Simulation summary

Formula & Space group & System & Theory & Remark & Result \\
\hline
Ag3GaI4 & P1 & - & r2SCAN+rVV10 & - & ΔE_f -0.32 eV/atom \\
MgSc2S4 & Cm & - & r2SCAN & - & ΔE_f -2.00 eV/atom \\
Fe2(S2)(SO4)2·22H2O & P-1 & (001) surface & r2SCAN+rVV10 & - & surface energy γ 0.27 J/m² \\
monoclinic SnPdNi₂O₅ & C2/c & - & r2SCAN+U+rVV10 & - & V/N 10.8 Å³ per atom \\
orthorhombic TaBiCl₈ (100) & Pnma & - & r2SCAN+rVV10 & - & surface energy γ 0.09 J/m² \\
trigonal TaCoLiS₃ & P3m1 & - & r2SCAN+rVV10 & - & net magnetic moment μ 0.00 μ_B/atom \\
cubic Mn₃CuNaSe₄ (100) & P4̄3m & - & r2SCAN & perhaps lowered by a distortion & surface energy γ 0.51 J/m² \\
Sr10Ni5O19 & Immm & - & r2SCAN & - & G-modulus 68 GPa; Young's modulus (Y) 171 GPa \\
TiCrGe & P-62m & - & PBEsol & - & largest atom-resolved magnetic moment 1.19 μB; saturation magnetisation μ_0M_s 0.31 T; absolute spin polarisation at the Fermi level 72 %; energy by which FM order is favored over the best competing order 29 meV per magnetic atom \\
tetragonal PdNi₈ & I4/mmm & - & r2SCAN & - & mass per unit volume 9.61 g cm⁻³; E_hull (compound itself excluded from the hull) 23 meV/atom; crystal binding energy relative to isolated atoms 4.57 eV/atom; density of states at the Fermi energy 1.18 per eV per atom \\
monoclinic WPtO₄ & P2₁/m & no spin & B3LYP & - & ΔE_f -1.58 eV/atom \\
B3P3N8 & Cc & - & HSE06 & - & calculated band gap E_g 5.01 eV \\
orthorhombic CuCo₂Ti₈C₈ & Cmme & - & r2SCAN & - & largest atom-resolved magnetic moment 1.66 μB; saturation magnetisation μ_0M_s 0.00 T; absolute spin polarisation at the Fermi level 0.00 %; energy by which FM order is favored over the best competing order -4 meV per magnetic atom \\
SrLaMnSbO6 & Pc & - & r2SCAN+U & - & mass per unit volume 6.25 g cm⁻³; E_hull (compound itself excluded from the hull) -23 meV/atom \\
orthorhombic BiNi₂ & Cmcm & - & r2SCAN+rVV10 & the magnetic order is undecided & net magnetic moment μ 0.20 μ_B/atom \\
Sr3Ca3Al4Te2O18 & P321 & (01-13) surface & r2SCAN & may be polar & surface energy γ 1.44 J/m² \\